First-principles data

Compound	System	Method	Remark	Result
otherwise H-terminated Si(110)	band of the Si-H stretch of SiH bonded to three Si (2 modes per cell) at the reacting site before the step Si2H6(g) → SiH3* + SiH3* (at two bonded surface atoms (bare Ge and bare Ge)), 1.3 nm² cell	PBEsol	-	harmonic wavenumber (intensity-weighted mean) 2078 cm-1
β-Si$_3$N$_4$(0001) with NH$_2$ and NH coverages of 6.0 and 6.0 nm⁻²	band of the antisymmetric N-C stretch of CH3 bonded to N (mixed with the skeletal bend at Si bonded to two C and two N; rock of CH3 bonded to N; one mode per cell) at the reacting site after the step N-H* + SiMe3(NMe2) → N-SiMe2(NMe2)* + CH4, 1.5 nm² cell	rev-vdW-DF2	such values missed their lab check in r2SCAN+rVV10; the product may have lower forms	harmonic wavenumber 1160 cm-1
amorphous SiO$_2$ with a surface OH density of 4.1 nm⁻²	band of the twist of CH2 bonded to C and Si (mixed with the rock of CH3 bonded to C; the higher in wavenumber of 2 such; one mode per cell) at the reacting site after the step O-H* + Si(nPr)Cl3 → O-Si(nPr)Cl2* + HCl, 1.5 nm² cell	r²SCAN+rVV10	such values missed their lab check in r2SCAN+rVV10; one small patch, and a learned potential made the glass; the product may have lower forms	harmonic wavenumber 1229 cm-1; harmonic wavenumber with D in place of H 1001 cm-1
amorphous HfO$_2$ with a surface OH density of 6.7 nm⁻²	band of the bend of OH bonded to two Hf (the 5th highest in wavenumber of 5 such; one mode per cell), 1.2 nm² cell	rev-vdW-DF2	such values missed their lab check in r2SCAN+rVV10; one small patch, and a learned potential made the glass	harmonic wavenumber 646 cm-1